First-principles data

compound & symmetry & system & method & result \\
\hline
RbPdPuTe3 & #11 & - & r2SCAN+rVV10 & plasma energy 1.22 eV; rms band velocity at the Fermi level 2.51 ×10⁵ m/s; product of resistivity and mean free path 87.8 ×10⁻¹⁶ Ω m²; min. plasma freq. 0.21 eV; maximum Drude plasma frequency 2.06 eV; ρ × λ (best axis) 30.8 ×10⁻¹⁶ Ω m² \\
CBrF3 (bromotrifluoromethane) & #14 & - & r2SCAN+rVV10 & distance between the nearest carbon and fluorine atoms 1.33 Å; distance between the nearest carbon and bromine atoms 1.94 Å \\
β-IrSn4 & - & Ir-193 Mossbauer data & r2SCAN & Ir Mössbauer isomer shift with respect to iridium metal -0.38 mm/s \\
ZrAuAl & #186 & - & r2SCAN & Vzz at the Zr nucleus -6.95 ×10²¹ V/m²; asymmetry parameter of the electric field gradient at Zr 0.00; Zr quadrupolar coupling magnitude 29.6 MHz; highest Zr NQR frequency 8.88 MHz; Vzz at the Al nucleus 2.70 ×10²¹ V/m²; asymmetry parameter of the electric field gradient at Al 0.00 \\